According to DFT-HSE06, a (10-10) slab of TiPdAl [P6_3/mmc, #194] (slab thickness = 11.5 Å) (remark: doubtful: it includes the strain energy of another functional's geometry) has a surface energy of 2.11 J/m2. At the HSE12 level, N substituting for O (site 4 of 6) in Al4GeSiO10 [Amm2] (1 in 30) shows a calculated widest gap near the Fermi level of 3.983 eV, a calculated gap between filled and empty levels of 3.983 eV, a net spin moment of the cell of 1 μB and a largest spin moment on one atom of 0.647 μB. At the DFT-PBEsol level, a thin film exposing the (100) face of Na2Tl3Br5 (thickness ≈ 13 Å, indices referred to the ordered cell, Cs substituted for the outermost Tl) shows an electron affinity of 1.60 eV. According to DFT-r2SCAN, Ni substituting for Rh in BaRh2P2 [I4/mmm] (1 in 10) has a density of states within about 0.4 eV of the Fermi level of 0.642 states/eV per atom. According to PET-OMat-S (machine-learned potential), the (10-11) surface of Ce2N2Se [P-3m1] (12.1 Å film) has a surface energy of 1.07 J/m2. According to SevenNet-0 (machine-learned potential), the neutral point defect Ge_Si (site 6 of 9) in Sn2GeSi9 [P1, #1] (24-atom supercell, referenced to the pure elements) has a defect formation energy of -0.05 eV. According to DFT-r2SCAN, a (10-10) slab of PdRuF6 [R-3, #148] (slab thickness = 4.3 Å) has a density of states within about 0.2 eV of the Fermi level of 0.289 states/eV per atom, a spin polarisation near the Fermi level of -4.89 % and a largest spin moment on one atom of 1.646 μB. According to SOGGA, a (10-11) slab of AgCu2Sn4 [R-3m, #166] (slab thickness = 11.2 Å) (remark: doubtful: it includes the strain energy of another functional's geometry) has a surface energy of 0.77 J/m2.